First-principles data

We ran HSE06 on a pair made of an oxygen interstitial and an oxygen interstitial in β-gallium sesquioxide [C2/m, no. 12] (charge +1, spin 1/2, about C1 symmetry, nucleus: Ga with 4 O at 1.79 to 2.03 Å, 2.41 Å from the atom with the most spin) (remark: this charge is never the stable one; the isotropic part lacks core polarization) and found that its gallium-69 hyperfine parameter along the principal axis of weakest coupling is -6.28 MHz, its intermediate-magnitude principal value of the ⁶⁹Ga hyperfine tensor is -9.47 MHz and its ⁶⁹Ga principal hyperfine coupling constant (largest in magnitude) is -10.2 MHz. When a cobalt-on-gallium substitution in wurtzite gallium mononitride [P6$_3$mc, no. 186] (charge -1, spin 3/2, about C3v symmetry, nucleus: Ga with 4 N at 1.91 to 1.97 Å, 3.17 Å from the atom with the most spin, mean of 3 alike) is calculated with HSE06 (remark: the isotropic part lacks core polarization), the gallium-69 hyperfine parameter along the principal axis of weakest coupling is 2.17 MHz, the intermediate-magnitude principal value of the ⁶⁹Ga hyperfine tensor is 3.09 MHz and the ⁶⁹Ga principal hyperfine coupling constant (largest in magnitude) is 4.49 MHz.